Q: What does r2SCAN+rVV10 with HSE06 band edges give for P63mc CdSe(11-20) on P3121 Te(10-10)?
A: The VBO (film − the substrate) is -1.28 eV and the CBO (film − the substrate) is -0.238 eV.

Task: estimate the r2SCAN+rVV10 result for a hexagonal NbN(10$\bar{1}$0)/tetragonal WB(112) stack.
Answer: interface separation energy 2.14 J m-2, d$_{min}$ (film–substrate) 1.55 Å and contact potential difference (CPD) 0.746 eV

Q: What does r2SCAN+rVV10 with HSE06 band edges give for a tetragonal Ga$_{2}$AsP(100) [zincblende (110)]/β-ZrMo$_{2}$O$_{8}$(001) junction?
A: The VBO (film − the substrate) is 3.75 eV and the CBO (film − the substrate) is 1.18 eV.

Q: What does r2SCAN+rVV10 give for an orthorhombic TcP$_{3}$(100)/antiperovskite K$_{3}$OI(100) stack?
A: The interface separation energy is 0.889 J m-2, the d$_{min}$ (film–substrate) is 1.88 Å and the interfacial dipole shift is 2.88 eV.

Q: What does r2SCAN+rVV10 give for monolayer CH stacked on monolayer PtO$_{2}$ (remark: unreliable, as it has next to no gap)?
A: The interface binding energy is 15.7 meV/Å^2 and the d$_{int}$ is 2.32 Å.

Q: What does r2SCAN+rVV10 give for Pm-3n Nb3Au(110) on Im-3m W(110)?
A: The interface separation energy is 5.06 J m-2, the d$_{min}$ (film–substrate) is 2.54 Å and the contact potential difference (CPD) is -0.836 eV.

Task: estimate the r²SCAN result for the Tc$_{3}$Si/a-HfSiO$_{4}$ interface (remark: a learned potential made the glass).
Answer: Φ$_{m}$,vac (separated metal slab) 4.28 eV and work of separation with slabs frozen at the interface geometry 1.16 J m-2

Q: What does r²SCAN give for In2 O6 Sn1 Zn1 [Ibca, orthorhombic]?
A: The average volume per atom is 12 A^3/atom.

Task: estimate the r2SCAN+rVV10 with HSE06 band edges result for antimonene monolayer contacted by IrTe$_{2}$ (remark: this method failed a lab check: a barrier's change between two contacts, against spectra).
Answer: n-type Schottky barrier height 0.942 eV and p-type Schottky barrier height 0.528 eV

Task: estimate the r2SCAN+rVV10 result for monolayer phosphorene on Ca2N (remark: the sheet didn't stay whole).
Answer: unrelaxed interfacial cleavage energy 1.92 J m-2, interlayer spacing at the contact 2.64 Å, work function Φ of the contact 3.59 eV and vacuum level (VL) shift due to the added sheet 0.683 eV

Q: What does r2SCAN+rVV10 with HSE06 band edges give for hexagonal C(0001) on a trigonal SnSe$_{2}$(0001) substrate (remark: this method failed a lab check: a barrier's change between two metals on one substrate)?
A: The n-type Schottky barrier height is 0.206 eV and the p-type Schottky barrier height is 1.06 eV.

Q: What does r2SCAN+rVV10 give for a cubic LaSe(100)/tetragonal BaO$_{2}$(110) stack, coincidence cell 2?
A: The d$_{min}$ (film–substrate) is 2.18 Å and the interfacial dipole shift is 1.51 eV.

Task: estimate the r2SCAN+rVV10 result for Pnma NiGe(001) on C2/m Sc2Si2O7(010) (remark: this method failed a lab check: work of separation).
Answer: interface separation energy 1.03 J m-2

Q: What does r2SCAN+rVV10 with HSE06 band edges give for Fm-3m Na2O(110) on Fm-3m SrS(100)?
A: The VBO (film − the substrate) is -0.657 eV and the CBO (film − the substrate) is -0.481 eV.

Task: estimate the r2SCAN+rVV10 with HSE06 band edges result for SnS$_{2}$ monolayer contacted by graphite (remark: this method failed a lab check: a barrier's change between two contacts, against spectra).
Answer: n-type Schottky barrier height 0.259 eV and p-type Schottky barrier height 2.20 eV

Q: What does HSE06 with spin–orbit coupling give for In0.5625Ga0.4375P/GaAs on GaAs(001)?
A: The CBO (second layer − the first layer) is -0.102 eV, the VBO (first layer − the second layer) is -0.428 eV, the calculated energy gap of the first layer is 1.84 eV and the calculated energy gap of the second layer is 1.30 eV.

Q: What does r2SCAN+rVV10 give for a zircon-type HfSiO$_{4}$(101)/cubic AlAs(110) stack?
A: The interface separation energy is 0.689 J m-2, the d$_{min}$ (film–substrate) is 1.84 Å and the interfacial dipole shift is -0.797 eV.

Q: What does r2SCAN+rVV10 give for Pnma Pt2Ge3(100) on F-43m TbNiSb(110) (remark: this method failed a lab check: work of separation)?
A: The interface separation energy is 2.56 J m-2.

Q: What does r2SCAN+rVV10 give for P-3m1 PtSe2(0001) on Fm-3m Cu(111)?
A: The interface separation energy is 1.34 J m-2, the d$_{min}$ (film–substrate) is 2.34 Å and the contact potential difference (CPD) is 0.0526 eV.

Task: estimate the r2SCAN+rVV10 result for Pnma Ca3SiO(100) on P-4m2 Ga2AsP(100) [zincblende (110)].
Answer: interface separation energy 1.41 J m-2, d$_{min}$ (film–substrate) 2.22 Å and interfacial dipole shift -2.79 eV

Task: estimate the r2SCAN+rVV10 result for a FeB-type ZrGe(001)/tetragonal Ba$_{4}$Sb$_{2}$O(001) stack (remark: this method failed a lab check: work of separation).
Answer: interface separation energy 0.857 J m-2

Task: estimate the r2SCAN+rVV10 with HSE06 band edges result for a tetragonal TlInTe$_{2}$(110)/cubic Ge(111) junction.
Answer: VBO (film − the substrate) -0.747 eV and CBO (film − the substrate) -0.506 eV

Q: What does r2SCAN+rVV10 with HSE06 band edges give for a cubic Cu$_{3}$NbS$_{4}$(110)/cubic CdSe(110) junction?
A: The VBO (film − the substrate) is 0.118 eV and the CBO (film − the substrate) is 1.31 eV.

Task: estimate the r2SCAN+rVV10 result for R3m InSe(0001) on I41/amd CaCrO4(110), fit 2.
Answer: interface separation energy 0.193 J m-2, d$_{min}$ (film–substrate) 2.97 Å and interfacial dipole shift -0.0712 eV